1. Ca4NSbTe in Cmcm: DFT-r2SCAN lowest Γ-point phonon frequency excluding acoustic modes (imaginary reported as negative) 78.56 1/cm, mean clamped-ion dielectric constant 7.221, direction-averaged n(0) 2.687
2. Ga4AlN4As in I-4m2: DFT-PBEsol lowest Γ-point phonon frequency excluding acoustic modes (imaginary reported as negative) 68.78 1/cm